Q: What does hybrid DFT (HSE06) give for a F_O-Mg_Hf pair in polar orthorhombic hafnia [Pca2_1] (remark: the host may rearrange around F_O–Mg_Hf(+2); a lower state of F_O–Mg_Hf(+2) may be missing; the host may rearrange around F_O–Mg_Hf(+1))?
A: The transition level above valence band (+2/+1) is 0.52 eV and the transition level below conduction band (+2/+1) is 5.56 eV.

Q: What does r2SCAN+rVV10 with HSE06 band edges give for Li on Mg's site in Mg2BrCl3 [R-3m] (site 3a at 0 0 0) (remark: further charges may be stable)?
A: The unpaired electrons (charge 0) is 1 and the unpaired electrons (charge -1) is 0.00.

Q: What does r2SCAN+rVV10 give for the (100) face of monoclinic C8H10Cl2MnN4O2 [C2/c] (terminated by H over C, from the bulk band edges)?
A: The electron affinity is 3.0 eV.

Q: What does hybrid DFT (HSE06) give for a B_Si-V_C pair in 4H-silicon carbide [P6_3mc] (remark: shallow levels aren't counted)?
A: The highest stable charge is 1 e and the lowest stable charge is -1 e.

Q: What does DFT (r2SCAN) give for a Zn_Al-Zn_Al pair in alpha-aluminum oxide [R-3c]?
A: The lowest energy found relative to the nearest pair (charge -2, 3.85 Å apart) is -0.21 eV.

Q: What does DFT (r2SCAN) give for the (100) face of tetragonal YBiAs2O8 [I-4m2] (terminated by 2 O over YBiAs2O4, from the bulk band edges)?
A: The electron affinity is 3.5 eV.

Q: What does hybrid DFT (HSE06) give for a Hf_i center in monoclinic HZO (HfZrO4) [P2_1] (remark: further charges may be stable)?
A: The transition level above valence band (+1/0) is 4.31 eV and the transition level below conduction band (+1/0) is 1.43 eV.

Task: estimate the DFT (r2SCAN) result for the (111) face of inverse perovskite InSc3N (terminated by half a plane of N over Sc3In).
Answer: tensile surface stress averaged over directions 0.4 N/m